1. InAu5Co4 (space group P4/mmm, No. 123): PBEsol+DMFT maximum dynamically screened moment of a d shell in the paramagnetic state 1.774 Bohr magnetons, largest instantaneous d-shell magnetic moment 1.920 Bohr magnetons
2. CrMnHfO6 (space group P312, No. 149), fixed TiMnCrO6 cell: PBEsol+DMFT maximum dynamically screened moment of a d shell in the paramagnetic state 2.868 Bohr magnetons, largest instantaneous d-shell magnetic moment 3.074 Bohr magnetons
3. CoGa2 (space group P4/mmm): PBEsol+DMFT maximum dynamically screened moment of a d shell in the paramagnetic state 0.119 Bohr magnetons, largest instantaneous d-shell magnetic moment 1.368 Bohr magnetons, effective mass enhancement 1.249
4. Ga3FeMn2 (space group P4/mmm, No. 123), fixed Mn2FeAl3 cell: PBEsol+DMFT maximum dynamically screened moment of a d shell in the paramagnetic state 2.252 Bohr magnetons, largest instantaneous d-shell magnetic moment 2.779 Bohr magnetons
5. RuNi2Pt12 (space group I4/m, No. 87): PBEsol+DMFT maximum dynamically screened moment of a d shell in the paramagnetic state 0.380 Bohr magnetons, largest instantaneous d-shell magnetic moment 1.637 Bohr magnetons, effective mass enhancement 1.260
6. Rh6Hf7 (space group R-3m, No. 166): PBEsol+DMFT maximum dynamically screened moment of a d shell in the paramagnetic state 0.046 Bohr magnetons, largest instantaneous d-shell magnetic moment 1.235 Bohr magnetons, effective mass enhancement 1.029
7. HfTa4MoSi4 (space group P4/m): PBEsol+DMFT maximum dynamically screened moment of a d shell in the paramagnetic state 0.254 Bohr magnetons, largest instantaneous d-shell magnetic moment 1.768 Bohr magnetons, effective mass enhancement 1.072
8. NiTa (space group Pnma, No. 62): PBEsol+DMFT maximum dynamically screened moment of a d shell in the paramagnetic state 0.055 Bohr magnetons, largest instantaneous d-shell magnetic moment 1.073 Bohr magnetons, effective mass enhancement 1.119
9. PtNiTe10 (space group C2/m, No. 12), ε_biax = -2% in the (001) plane: PBEsol+DMFT maximum dynamically screened moment of a d shell in the paramagnetic state 0.102 Bohr magnetons, largest instantaneous d-shell magnetic moment 1.014 Bohr magnetons, effective mass enhancement 1.063
10. CuYO3 (space group R-3c, No. 167): PBEsol+DMFT maximum dynamically screened moment of a d shell in the paramagnetic state 0.131 Bohr magnetons, largest instantaneous d-shell magnetic moment 0.950 Bohr magnetons, effective mass enhancement 1.347
11. NiRu5Si6 (space group C2/m, No. 12), -2% uniaxial deformation along [010]: PBEsol+DMFT maximum dynamically screened moment of a d shell in the paramagnetic state 0.138 Bohr magnetons, largest instantaneous d-shell magnetic moment 1.401 Bohr magnetons, effective mass enhancement 1.159
12. Hf2RhHg3 (space group P4mm): PBEsol+DMFT maximum dynamically screened moment of a d shell in the paramagnetic state 0.059 Bohr magnetons, largest instantaneous d-shell magnetic moment 1.181 Bohr magnetons, effective mass enhancement 1.018
13. AgMoCl6 (space group R-3, No. 148): PBEsol+DMFT maximum dynamically screened moment of a d shell in the paramagnetic state 0.920 Bohr magnetons, largest instantaneous d-shell magnetic moment 1.875 Bohr magnetons, effective mass enhancement 1.623
14. Al3Cr4Hf (space group P4/mmm, No. 123): PBEsol+DMFT maximum dynamically screened moment of a d shell in the paramagnetic state 2.792 Bohr magnetons, largest instantaneous d-shell magnetic moment 3.211 Bohr magnetons
15. 1T-molybdenum diselenide, fixed NbSe2 cell: PBEsol+DMFT maximum dynamically screened moment of a d shell in the paramagnetic state 0.212 Bohr magnetons, largest instantaneous d-shell magnetic moment 1.854 Bohr magnetons, effective mass enhancement 1.163
16. V2OH2F2 (space group C2/c, No. 15), under +2.4% shear between [010] and [001]: PBEsol+DMFT maximum dynamically screened moment of a d shell in the paramagnetic state 2.084 Bohr magnetons, largest instantaneous d-shell magnetic moment 2.364 Bohr magnetons